Calculated properties

Crystal & Case & Theory & Remark & Result \\
\hline
bare Ru(0001) & reaction [C6H6N]* + Ru(C6H6)(chd) → [C6H6N]Ru(C6H6)* + chd (Ru(C6H6)(chd) = (benzene)(1,3-cyclohexadiene)ruthenium) at a full inhibitor layer of aniline (bound by aniline → C6H6N* + ½ H2; 1.9 per nm²), 1.57 nm² cell & r2SCAN+rVV10 & not checked against measurements; a spectator ligand has slipped on or left its metal & reaction energy from the separated reactants to the separated products 0.02 eV \\
dissociation of adsorbed MoO$_{2}$(acac) into adsorbed MoO$_{2}$ and adsorbed acetylacetonate on the (110) surface of Mo & acac: acetylacetonate & RPBE//rev-vdW-DF2 & this method puts whole depositions too far uphill & reaction energy with each species adsorbed separately -0.63 eV \\